DFT results

We ran DFT (r2SCAN) on Sc3IrB7 (space group Cmcm) and found that its imaginary part of the interband dielectric function at 0.5 eV is 40, its imaginary part of the interband dielectric function at 0.75 eV is 32, its imaginary part of the interband dielectric function at 1 eV is 27, its imaginary part of the interband dielectric function at 1.25 eV is 19, its imaginary part of the interband dielectric function at 1.5 eV is 13 and its imaginary part of the interband dielectric function at 2 eV is 14.
We ran DFT (r2SCAN) on Li6UO6 (space group R-3m) and found that its average Bader charge of Li is 0.89 e, its average Bader charge of U is 2.95 e and its average Bader charge of O is -1.38 e.
When FeP5O15 (space group P2_1/m) is calculated with r2SCAN+U+rVV10, the effective DOS Nv (T = 300 K) is 2e+20 cm^-3, the energy separation to the next valence band of the same spin is 0.00 eV and the energy distance to the opposite-spin VBM is 0.09 eV.
When C14H16N2O6Zn (space group P-1) is calculated with r2SCAN+rVV10, the elastic constant C44 is 9.7 GPa, the elastic constant C55 is 14.9 GPa, the elastic constant C66 is 7.9 GPa, the elastic constant C14 is 7.6 GPa, the elastic constant C15 is -11.7 GPa and the elastic constant C16 is -10.6 GPa.
We ran DFT (r2SCAN) on LaIrAl4Si2 (space group P4/mmm) and found that its λ at the reflectance dip is 420 nm and its reflectance at the dip minimum is 48 %.
When KTlCo2Cl6 (space group C2/c) is calculated with r2SCAN+U+rVV10, the K 3p electron count per atom (filled states) is 6.0, the occupied K 3p band centre relative to the VBM is -11.40 eV, the Tl 6s electron count per atom (filled states) is 2.0, the occupied Tl 6s band centre relative to the VBM is -2.90 eV, the Tl 6p electron count per atom (filled states) is 0.7 and the Co 3d electron count per atom (filled states) is 7.2.
We ran r2SCAN+rVV10 on HgGeI4 (space group C2/m) and found that its m*e (∥ layers) is 0.43 mₑ, its electron DOS mass mde is 0.76 mₑ, its effective density of states for electrons at T = 300 K is 1.6e+19 cm^-3, its E_CB2 − E_CB1 is 1.96 eV, its hole effective mass mh* is 0.91 mₑ and its intralayer hole effective mass is 0.81 mₑ.
We ran DFT (r2SCAN) on ZrRhB4 (space group Pbam) and found that its unscreened intraband plasma energy is 3.15 eV, its unscreened plasma energy (minimum over polarisation directions) is 2.62 eV, its lowest plasmon energy ħω_pl is 20.98 eV, its solar-weighted absorptance of an optically thick sample is 46 %, its daylight transmission at 10 nm thickness is 26 % and its width of the hyperbolic region is 0.00 eV.
We ran r2SCAN+rVV10 on La2N (space group P-3m1) and found that its volume per atom is 25.9 Å³/atom.
We ran r2SCAN+rVV10 on Cs3Tb2US6 (space group C2/m) (remark: 4f levels left out) and found that its theoretical E_gap with SO coupling is 0.00 eV.
When Ti2NiPdAu2Al2 (space group P-4m2) is calculated with DFT (r2SCAN), the imaginary part of the interband dielectric function at 3 eV is 16 and the imaginary part of the interband dielectric function at 5 eV is 11.
When LaYMg14 (space group Amm2) is calculated with DFT (r2SCAN), the nearest-neighbour spacing d(Mg–Mg) is 3.07 Å, the minimum Y–Mg interatomic distance is 3.19 Å and the minimum La–Mg interatomic distance is 3.20 Å.
We ran DFT (r2SCAN) on ZrRhCuGa (space group F-43m) and found that its colour parameter L* is 71, its a* value is -4, its b* (CIELAB color) is -12 and its C*ab is 12.
We ran DFT (r2SCAN) on Y2SnGe2 (space group Cmmm) and found that its Drude plasma energy ħΩ_p is 4.41 eV, its root-mean-square Fermi velocity is 6.25 ×10⁵ m/s, its product of resistivity and mean free path is 17.2 ×10⁻¹⁶ Ω m², its lowest plasma frequency ωp is 3.81 eV, its largest principal plasma frequency is 4.71 eV and its ρλ product along the best axis is 15.1 ×10⁻¹⁶ Ω m².
When Pd4Pt2Zn (space group C2/m) is calculated with DFT (r2SCAN), the real part of the relative permittivity at 633 nm is -18 and the imaginary part of the dielectric function at 633 nm is 21.
When MnSe2 (space group Cmce) is calculated with r2SCAN+rVV10, the maximum ρλ over the transport axes is 54.1 ×10⁻¹⁶ Ω m² and the spin polarization P of the electric current is 90 %.